We ran r²SCAN ΔSCF on an O atom (neighbours Ga at 1.88 Å (which has 4 O), Ga at 1.89 Å (3 O), Ga at 1.92 Å (4 O); 3.01 Å from the defect) at an O vacancy (charge 0; the missing O was bonded to 1 In and 2 Ga; nearest metals Ga at 1.7 Å, In at 1.9 Å, Ga at 2.4 Å, In at 3.3 Å and Ga at 3.4 Å) in amorphous InGaZnO4 (cooled at 3 K/ps) (remark: not checked against measurements; a learned potential made the glass) and found that its EB(O 1s) − ⟨EB(O 1s, defect-free film)⟩ is 0.07 eV.
We ran HSE06 ΔSCF on r²SCAN+rVV10 geometries on an O atom (in C2H8GaHfO3; bonded to H, Hf and Ga) of the adsorbed product of the step Hf-O-H* + GaMe3 → Hf-O-GaMe2* + CH4 (earlier: HfCl4 binds at O-H and loses Cl as HCl, then H2O replaces the grafted group's Cl with OH, releasing HCl (three times)) on SiO2(101) (α-cristobalite, single SiOH: 4.9 nm⁻²) (0.61 nm⁻² coverage) (remark: not checked against measurements; the product may have lower forms) and found that its ΔBE(O 1s) vs. gas-phase H2O (reference O bonded to 2 H) is -1.64 eV.